DFT results

Formula	Symmetry	System	Theory	Theoretical band gap [eV]
Co3Ti3GeSi2	P-6, no. 174	+3% [0001] uniaxial strain, lateral dimensions fixed	GGA-PBEsol	0.00
PbBaF6	R-3, no. 148	-	r2SCAN+D3(BJ)	3.69
Zn3BN3	P4/mmm	-	HSE	0.00
Co3ZrGe4	Pm, no. 6	-	optPBE-vdW	0.00